Relaxed structures from a DFT study of interstitial Cu at the In core of the perfect 60° dislocation in InP (F-43m)

They can include metastable forms and reference structures, such as a clean host or a free molecule. Learned potentials proposed many of the starting structures, and made any amorphous part.

The defect in the dipole's cell (CuIn288P288, charge -2), relaxed in r2SCAN:
577
Lattice="19.6787 -20.5315 -0.9592 23.5939 20.5315 0.4259 0 0 16.707" pbc="T T T"
P 25.705 -0.45 -0.317
P 23.912 -3.833 -0.06
In 19.039 -2.962 -0.064
In 26.323 -2.961 -0.057
P 16.7 -3.872 0.044
P 21.701 -7.245 0.127
P 29.085 -7.162 0.135
In 24.107 -6.39 0.091
P 31.57 -3.523 0.066
P 21.518 -17.518 0.216
In 23.973 -16.643 0.208
P 24.135 -14.076 0.228
In 26.582 -13.238 0.232
P 26.638 -10.652 0.193
In 21.769 -9.804 0.203
In 29.074 -9.773 0.217
In 16.899 -6.409 0.211
In 31.51 -6.17 0.184
P 11.419 -0.625 0.241
In 16.798 -16.671 0.272
P 16.943 -14.116 0.342
In 19.337 -13.231 0.267
P 19.371 -10.675 0.265
In 14.615 -9.841 0.403
P 14.544 -7.312 0.413
In 34.206 -2.844 0.406
P 12.238 -10.705 0.542
In 12.058 -3.078 0.455
In 9.821 -6.611 0.646
P 42.164 -0.453 0.591
P 35.06 -0.394 0.642
In 37.501 0.444 0.584
P 7.407 -7.329 0.773
P 9.799 -4.122 0.803
P 38.001 2.969 0.773
In 5.357 -2.922 0.935
In 33.444 4.085 0.947
In 35.849 7.309 0.895
P 33.432 6.591 1.017
P 6.048 -0.438 1.145
In 1.334 0.478 1.112
P 31.075 3.251 1.137
In 31.012 10.684 1.115
In 8.576 0.398 1.166
P 9.212 2.913 1.197
In 28.663 7.346 1.196
P 28.615 9.876 1.224
In 11.792 3.627 1.282
P 11.769 6.275 1.257
P 26.3 6.448 1.328
In 14.182 7.236 1.323
P 21.481 9.826 1.35
P 14.201 9.853 1.254
In 16.639 10.696 1.327
In 23.879 10.706 1.319
P 16.721 13.278 1.323
In 26.344 14.16 1.307
In 26.436 3.905 1.391
P 19.108 6.404 1.39
In 21.513 7.265 1.383
P 23.949 13.262 1.352
In 19.169 14.11 1.369
P 19.413 16.67 1.439
P 26.547 16.71 1.399
In 21.866 17.563 1.441
P 14.912 -0.545 1.472
P 16.848 2.97 1.45
P 24.094 2.979 1.493
In 19.255 3.838 1.484
In 17.25 0.419 1.637
P 22.136 -0.447 1.738
P 29.308 -0.39 1.713
In 24.501 0.443 1.738
In 31.472 0.831 1.722
P 20.266 -3.838 2.045
In 22.647 -2.973 2.003
P 27.666 -3.777 2.063
In 15.492 -2.994 2.113
In 30.114 -2.859 2.097
P 25.366 -7.225 2.191
In 20.478 -6.388 2.209
In 27.789 -6.351 2.205
In 20.35 -16.649 2.308
P 20.518 -14.089 2.35
In 22.935 -13.218 2.316
P 22.985 -10.652 2.293
P 30.272 -10.701 2.318
In 25.407 -9.799 2.274
P 18.1 -7.268 2.3
P 32.722 -7.134 2.294
P 17.933 -17.557 2.352
In 15.792 -13.233 2.442
In 18.179 -9.815 2.358
In 35.196 -6.364 2.45
P 15.798 -10.692 2.479
In 13.354 -6.474 2.515
P 13.215 -3.954 2.523
P 35.393 -3.791 2.499
In 11.041 -9.906 2.647
In 37.907 -2.975 2.564
P 11.008 -7.397 2.718
P 38.581 -0.471 2.683
In 41.026 0.442 2.679
In 34.025 0.657 2.746
In 6.283 -6.436 2.88
In 8.773 -3.166 2.92
In 36.924 3.914 2.874
P 6.373 -3.9 3.004
P 34.537 3.149 3.011
P 37.002 6.446 2.969
In 32.248 7.376 3.126
P 2.468 -0.419 3.192
In 4.93 0.476 3.228
In 29.917 4.045 3.249
P 32.211 9.891 3.191
P 9.524 -0.724 3.285
P 5.48 3.008 3.253
In 7.989 3.812 3.28
P 8.102 6.399 3.284
P 29.858 6.562 3.285
In 10.566 7.21 3.333
In 27.445 10.727 3.326
In 13 10.775 3.329
In 13.551 0.272 3.436
P 13.133 2.855 3.393
P 15.444 6.387 3.428
In 25.106 7.298 3.418
P 17.856 9.826 3.421
P 25.061 9.848 3.403
In 20.277 10.68 3.438
P 27.48 13.267 3.382
In 22.777 14.126 3.447
P 27.632 3.034 3.483
In 15.547 3.799 3.506
P 22.726 6.412 3.476
In 17.866 7.251 3.468
P 20.362 13.244 3.454
P 23.015 16.682 3.521
In 25.435 17.601 3.499
P 20.504 2.983 3.592
In 22.886 3.857 3.566
P 18.522 -0.446 3.769
P 25.771 -0.44 3.843
In 20.892 0.439 3.786
In 28.107 0.527 3.777
P 23.92 -3.826 4.114
In 19.038 -2.962 4.112
In 26.334 -2.963 4.117
P 16.699 -3.873 4.22
P 21.704 -7.242 4.303
P 29.083 -7.165 4.312
In 24.11 -6.386 4.267
P 31.568 -3.541 4.256
P 21.518 -17.518 4.39
In 16.796 -16.672 4.449
In 23.974 -16.643 4.383
P 24.135 -14.075 4.404
In 19.337 -13.231 4.444
In 26.581 -13.239 4.408
P 19.372 -10.674 4.442
P 26.638 -10.652 4.37
In 21.771 -9.802 4.38
In 29.073 -9.777 4.393
In 16.897 -6.411 4.388
In 31.512 -6.19 4.361
P 11.418 -0.625 4.419
P 16.942 -14.117 4.52
In 14.613 -9.845 4.579
P 14.543 -7.315 4.59
In 12.057 -3.078 4.633
In 34.201 -2.869 4.579
P 12.236 -10.712 4.719
P 42.174 -0.458 4.747
In 9.82 -6.611 4.825
P 34.989 -0.389 4.831
In 37.468 0.445 4.772
P 7.406 -7.327 4.952
P 9.798 -4.122 4.981
P 37.993 2.967 4.951
In 5.358 -2.923 5.111
In 33.44 4.051 5.128
In 35.846 7.301 5.073
P 33.433 6.564 5.194
P 6.047 -0.438 5.323
In 8.575 0.397 5.343
In 1.341 0.479 5.279
P 31.086 3.18 5.323
In 31.01 10.687 5.297
P 9.211 2.912 5.373
P 11.768 6.272 5.435
In 28.658 7.349 5.389
P 14.201 9.846 5.433
P 28.614 9.878 5.407
In 11.791 3.625 5.459
P 26.301 6.439 5.502
In 14.182 7.231 5.501
P 21.48 9.826 5.527
In 16.639 10.69 5.504
In 23.878 10.707 5.497
P 16.722 13.271 5.5
P 23.948 13.263 5.529
In 19.168 14.109 5.543
In 26.344 14.16 5.481
P 14.91 -0.547 5.65
P 16.847 2.969 5.627
In 26.444 3.893 5.569
P 19.106 6.405 5.567
In 21.511 7.265 5.56
P 19.406 16.668 5.605
P 26.548 16.709 5.575
In 21.862 17.559 5.614
P 24.098 2.977 5.664
In 19.254 3.839 5.66
In 17.248 0.418 5.815
P 22.144 -0.447 5.899
P 29.315 -0.395 5.917
In 24.512 0.441 5.886
P 20.266 -3.838 6.219
P 27.662 -3.78 6.242
In 22.647 -2.973 6.176
In 15.491 -2.996 6.29
In 30.112 -2.872 6.285
In 31.44 0.842 6.262
P 25.364 -7.226 6.368
In 20.478 -6.388 6.385
In 27.788 -6.354 6.383
P 17.936 -17.554 6.527
In 20.353 -16.648 6.483
P 20.519 -14.088 6.526
In 22.936 -13.218 6.493
P 22.984 -10.652 6.469
P 30.272 -10.702 6.495
In 18.179 -9.815 6.535
In 25.407 -9.8 6.451
P 18.1 -7.268 6.476
P 32.722 -7.138 6.475
In 15.794 -13.231 6.62
In 35.198 -6.37 6.623
P 15.798 -10.691 6.656
In 13.353 -6.478 6.692
P 13.214 -3.957 6.7
P 35.394 -3.797 6.674
In 37.911 -2.983 6.738
In 11.04 -9.912 6.825
P 38.62 -0.485 6.824
In 41.054 0.443 6.833
P 11.008 -7.402 6.895
In 34.09 0.675 7.002
In 6.282 -6.434 7.058
In 8.772 -3.165 7.098
In 36.938 3.921 7.058
P 37.003 6.451 7.149
P 6.372 -3.899 7.182
P 34.548 3.167 7.205
In 32.248 7.364 7.301
P 2.461 -0.417 7.367
In 4.926 0.476 7.405
P 5.479 3.007 7.429
In 29.94 4.022 7.445
P 32.211 9.881 7.367
P 9.523 -0.723 7.463
In 7.988 3.812 7.457
P 8.101 6.398 7.461
P 29.861 6.54 7.465
In 10.566 7.209 7.51
In 27.439 10.734 7.503
In 13 10.772 7.507
In 13.551 0.271 7.614
P 13.132 2.854 7.571
P 15.444 6.386 7.607
In 17.866 7.251 7.646
In 25.106 7.291 7.594
P 17.855 9.827 7.6
P 25.06 9.843 7.579
In 20.276 10.681 7.615
P 20.362 13.246 7.629
P 27.477 13.273 7.559
In 22.777 14.128 7.624
P 27.636 3.03 7.659
In 15.547 3.798 7.684
In 22.889 3.852 7.741
P 22.725 6.408 7.651
P 23.016 16.684 7.694
In 25.435 17.602 7.673
P 20.506 2.981 7.766
P 18.527 -0.446 7.942
P 25.721 -0.456 8.01
In 20.9 0.437 7.954
In 28.041 0.513 7.954
P 23.908 -3.834 8.289
In 19.038 -2.963 8.289
In 26.319 -2.971 8.292
In 24.106 -6.392 8.445
P 16.699 -3.875 8.396
P 31.565 -3.536 8.437
P 26.637 -10.653 8.547
P 21.7 -7.245 8.48
P 29.081 -7.166 8.49
In 31.507 -6.184 8.534
P 21.518 -17.518 8.566
In 16.806 -16.668 8.629
In 23.973 -16.644 8.56
P 24.135 -14.076 8.58
In 19.338 -13.23 8.622
In 26.581 -13.239 8.585
P 19.37 -10.675 8.619
In 21.769 -9.804 8.557
In 29.072 -9.777 8.57
In 16.896 -6.413 8.565
P 11.418 -0.627 8.597
P 16.945 -14.115 8.697
In 14.609 -9.849 8.757
P 14.542 -7.318 8.767
In 12.057 -3.079 8.81
In 34.208 -2.868 8.759
P 12.232 -10.72 8.897
P 42.163 -0.45 8.927
In 37.581 0.438 8.933
In 9.82 -6.612 9.001
P 35.153 -0.441 8.981
P 7.406 -7.33 9.128
P 38.009 2.97 9.13
P 9.798 -4.123 9.158
In 5.356 -2.921 9.289
In 33.407 4.044 9.315
In 35.838 7.291 9.255
P 33.423 6.556 9.376
P 6.045 -0.437 9.499
In 8.573 0.398 9.52
In 1.334 0.479 9.457
P 31.078 3.116 9.528
In 31.01 10.683 9.472
P 9.211 2.913 9.55
In 11.792 3.627 9.636
P 11.769 6.274 9.613
In 28.653 7.352 9.559
P 14.202 9.85 9.612
P 28.611 9.88 9.577
P 19.107 6.403 9.743
P 26.299 6.432 9.677
In 14.183 7.233 9.678
In 21.512 7.263 9.736
P 21.48 9.826 9.703
In 16.64 10.695 9.682
In 23.878 10.706 9.672
P 16.724 13.278 9.679
P 23.947 13.263 9.705
In 19.172 14.11 9.72
In 26.341 14.163 9.659
P 14.913 -0.547 9.826
P 16.848 2.968 9.804
P 24.097 2.975 9.84
In 19.256 3.837 9.836
In 26.448 3.883 9.75
P 19.418 16.671 9.778
P 26.545 16.712 9.752
In 21.87 17.565 9.788
In 17.253 0.417 9.99
P 22.134 -0.452 10.077
P 29.239 -0.373 10.08
In 24.499 0.438 10.071
In 31.525 0.636 10.106
P 20.263 -3.842 10.397
P 27.632 -3.79 10.418
In 22.644 -2.977 10.355
In 30.048 -2.824 10.409
P 25.36 -7.231 10.545
In 15.492 -2.996 10.466
P 22.983 -10.655 10.646
In 25.405 -9.802 10.628
P 32.734 -7.122 10.643
In 20.474 -6.392 10.562
In 27.783 -6.359 10.561
P 17.941 -17.553 10.708
In 20.357 -16.648 10.662
P 20.52 -14.089 10.704
In 22.937 -13.22 10.67
P 30.274 -10.695 10.673
In 18.174 -9.82 10.712
P 18.096 -7.272 10.653
In 15.782 -13.244 10.796
P 15.793 -10.701 10.833
In 35.21 -6.36 10.809
In 13.353 -6.478 10.868
P 13.215 -3.957 10.876
P 35.419 -3.785 10.852
In 37.935 -2.973 10.911
In 11.039 -9.912 11.001
P 38.624 -0.474 11.044
In 41.056 0.444 11.032
P 11.008 -7.402 11.071
In 34.158 0.601 11.095
In 6.281 -6.434 11.233
In 36.907 3.887 11.234
In 8.772 -3.165 11.274
P 36.992 6.424 11.325
P 6.372 -3.899 11.358
P 34.51 3.116 11.372
P 2.461 -0.416 11.544
In 32.237 7.364 11.481
P 32.21 9.882 11.544
P 9.523 -0.723 11.639
In 4.925 0.477 11.581
P 5.479 3.009 11.606
In 7.989 3.814 11.634
In 29.931 4.029 11.608
P 8.103 6.401 11.638
P 29.849 6.551 11.633
P 13.133 2.855 11.747
In 10.567 7.213 11.688
In 27.44 10.733 11.678
In 13.001 10.78 11.685
P 27.477 13.272 11.735
In 13.553 0.272 11.79
P 27.634 3.021 11.842
P 15.445 6.387 11.784
P 22.726 6.407 11.827
In 17.868 7.25 11.822
In 25.107 7.292 11.768
P 17.857 9.826 11.776
P 25.06 9.843 11.754
In 20.277 10.682 11.792
P 20.362 13.247 11.807
In 22.777 14.129 11.8
P 20.505 2.98 11.943
In 15.548 3.799 11.861
In 22.888 3.851 11.917
P 23.014 16.686 11.872
In 25.434 17.603 11.852
Cu 32.111 -1.158 12.141
P 18.526 -0.447 12.121
In 20.899 0.435 12.135
P 25.708 -0.454 12.192
In 28.042 0.497 12.169
P 23.906 -3.836 12.469
In 19.038 -2.964 12.466
In 26.315 -2.964 12.48
In 24.105 -6.393 12.623
P 16.699 -3.875 12.573
P 31.558 -3.37 12.589
P 21.521 -17.518 12.745
In 23.976 -16.642 12.738
P 26.641 -10.648 12.724
In 21.769 -9.805 12.733
In 29.077 -9.763 12.747
P 21.699 -7.246 12.657
P 29.092 -7.144 12.666
In 16.896 -6.413 12.741
In 31.527 -6.149 12.695
In 16.804 -16.664 12.804
P 24.137 -14.074 12.758
In 19.338 -13.23 12.797
In 26.583 -13.235 12.762
P 19.37 -10.674 12.796
P 11.419 -0.625 12.772
P 16.945 -14.112 12.874
In 14.609 -9.85 12.933
P 14.542 -7.319 12.943
In 34.351 -2.759 12.944
In 12.058 -3.078 12.986
P 12.233 -10.72 13.071
P 42.176 -0.455 13.114
In 37.536 0.458 13.143
In 9.82 -6.611 13.177
P 7.406 -7.326 13.303
P 9.799 -4.122 13.334
P 35.083 -0.304 13.265
P 38.007 2.981 13.309
In 35.837 7.29 13.428
In 5.356 -2.921 13.465
In 33.419 4.032 13.502
P 33.426 6.549 13.544
In 1.342 0.479 13.639
In 31.009 10.687 13.647
P 6.043 -0.437 13.676
In 8.572 0.399 13.696
P 9.211 2.913 13.727
P 31.076 3.147 13.66
In 28.654 7.356 13.733
In 11.792 3.627 13.813
P 11.769 6.275 13.789
P 14.202 9.852 13.789
P 28.611 9.884 13.755
In 23.879 10.707 13.848
In 26.342 14.162 13.836
In 31.476 0.631 13.891
In 26.438 3.89 13.914
P 19.108 6.403 13.92
P 26.298 6.439 13.854
In 14.183 7.235 13.855
In 21.513 7.263 13.912
P 21.481 9.826 13.88
In 16.641 10.692 13.859
P 16.728 13.274 13.858
P 23.947 13.264 13.882
In 19.173 14.113 13.899
P 26.545 16.712 13.929
P 14.914 -0.546 14.003
P 16.849 2.969 13.981
P 24.092 2.974 14.019
In 19.257 3.837 14.013
P 19.413 16.672 13.964
In 21.868 17.563 13.971
In 17.253 0.417 14.168
P 22.133 -0.451 14.26
P 29.207 -0.361 14.319
In 24.499 0.437 14.257
In 22.645 -2.976 14.534
P 20.263 -3.841 14.575
P 27.645 -3.786 14.597
In 15.492 -2.995 14.643
In 30.064 -2.794 14.643
P 25.362 -7.231 14.722
In 20.476 -6.391 14.739
In 27.784 -6.352 14.739
In 20.355 -16.648 14.839
In 22.936 -13.219 14.846
P 22.983 -10.654 14.823
P 30.274 -10.694 14.847
In 25.406 -9.802 14.804
P 18.098 -7.27 14.83
P 32.722 -7.112 14.822
P 17.939 -17.553 14.882
P 20.519 -14.089 14.88
In 18.177 -9.817 14.889
In 15.787 -13.236 14.973
P 15.796 -10.695 15.01
In 13.353 -6.477 15.045
In 35.2 -6.359 14.976
P 35.412 -3.786 15.043
P 13.215 -3.956 15.052
In 37.927 -2.973 15.101
In 11.039 -9.912 15.175
P 11.008 -7.402 15.246
P 38.629 -0.479 15.218
In 41.058 0.443 15.209
In 6.282 -6.434 15.41
In 33.817 0.656 15.404
In 36.908 3.904 15.411
P 6.372 -3.899 15.534
In 8.772 -3.164 15.45
P 36.998 6.439 15.501
P 34.527 3.127 15.562
In 32.238 7.364 15.646
P 2.461 -0.417 15.727
In 29.924 4.009 15.74
P 32.21 9.882 15.716
P 9.524 -0.723 15.815
In 4.926 0.476 15.761
P 5.48 3.008 15.785
In 7.989 3.814 15.811
P 8.103 6.401 15.815
P 29.853 6.537 15.8
P 13.134 2.855 15.924
In 10.567 7.215 15.863
In 25.106 7.294 15.945
P 25.061 9.845 15.931
In 27.442 10.732 15.857
In 12.999 10.789 15.857
P 27.478 13.272 15.913
In 13.553 0.273 15.966
P 27.618 3.046 16.021
In 15.548 3.799 16.037
P 15.445 6.387 15.96
P 22.726 6.41 16.006
In 17.868 7.25 15.999
P 17.857 9.827 15.954
In 20.278 10.682 15.969
P 20.362 13.247 15.986
In 22.778 14.128 15.979
In 25.434 17.602 16.03
P 20.506 2.982 16.122
In 22.888 3.853 16.096
P 23.015 16.684 16.052
P 18.527 -0.445 16.3
In 20.901 0.438 16.317
In 28.02 0.537 16.339
